Calculated properties

According to DFT (LDA), tetragonal Ni$_{7}$AlGe$_{2}$ [No. 139] (keeping the Pt$_{7}$AlGe$_{2}$ lattice) has a calculated band gap of 0.0 eV.

At the rev-vdW-DF2 level, monoclinic Hf$_{2}$Sn$_{3}$Se$_{10}$ [No. 12] ((001) biaxial strain, ε = -0.75%) shows a V/N of 26 Å³ per atom.

At the DFT (r2SCAN) level, cubic Mn$_{3}$Ni [No. 223] shows a ΔH$_{f}$ of 0.4 eV/atom.

At the rev-vdW-DF2 level, MoPt2Se3Te3 [Cm] shows a magnetization M of 0.1 Bohr magnetons per atom.